Computed values

orthorhombic ordered MoS1.5Te0.5 (No. 25), molybdenum-site bismuth (site 4 of 4), substituted fraction x = 1/8 by HSE → computed energy gap between occupied and unoccupied states 0.000 eV